1. amorphous InGaZnO4 of low density (5.24 g/cm³), O atom (bonded to 2 In and 1 Zn; 2.01 Å from the defect) at an O vacancy holding one H (charge +1; as H on metal; the missing O was bonded to 2 In, 1 Ga and 1 Zn; nearest metals Ga at 1.8 Å, Zn at 2.0 Å, In at 2.5 Å, In at 3.1 Å and In at 3.7 Å): r2SCAN (remark: such values missed their lab check; a learned potential made the glass) oxygen-17 quadrupolar coupling C_Q 5.21 MHz, asymmetry parameter of the nuclear quadrupole interaction 0.35